Compound	Space group	System	Method	Remark	Result
AlZn2AgSe4	I-42m	(110) surface plane, top layer Se, then 2 Zn, from the bulk band edges	DFT (r2SCAN)	-	conduction band minimum below the vacuum level 4.35 eV
TaRbOBr4	C2	-	hybrid DFT (HSE06)	-	calculated monolayer band gap 3.32 eV
MgPd2Cu	Fm-3m	(111) surface, ending in half a plane of Mg over Pd	DFT (r2SCAN)	-	surface relaxation Δz of the outer Mg atoms (relative to the slab center, outward positive) -0.12 Å
Li2MgSi	P-43m	Cu on Mg's site, site 3c at 0 0.5 0.5	hybrid DFT (HSE06)	-	acceptor ionization energy (0/−1) 0.00 eV; acceptor level (0/−1) below E_c 0.49 eV
PdSr3Ba	Cmc21	-	r2SCAN+rVV10	-	saturation magnetisation μ_0M_s 0.015 T; spin polarization at the Fermi level -30 %
BeHgSe2	Pna21	nickel replacing mercury	r2SCAN with HSE06 band edges	further charges may be stable	number of unpaired electrons per defect of charge +1 3; number of unpaired electrons per defect of charge 0 2; number of unpaired electrons per defect of charge -1 1
Pt2Al2.25In0.75	P-3m1	randomly mixed alloy	DFT (r2SCAN)	-	mixing energy 42.5 meV per atom; mixing enthalpy interaction parameter 0.378 eV per shared site; crystal density 10.46 g/cc; relative volume deviation from Vegard's law 0.7 %
Ag2VO2(PO4) (silver vanadium phosphorus oxide)	C2/m	(201) surface plane, top layer 2 Ag, then O, from the bulk band edges	DFT (r2SCAN)	-	E_vac − E_VBM 6.74 eV